Computed values

* C₇H₆AgNO₂ in Pna2₁: r2SCAN + spin-orbit coupling spin-orbit-induced spin splitting in the valence band 0.00 meV, spin-orbit-induced spin splitting in the conduction band 1 meV
* Sr₂Pt₂Au in Immm: r²SCAN reflectance at a wavelength of 450 nm 38 %, reflectance at a wavelength of 550 nm 44 %, reflectance at a wavelength of 633 nm 46 %, reflectance at a wavelength of 650 nm 47 %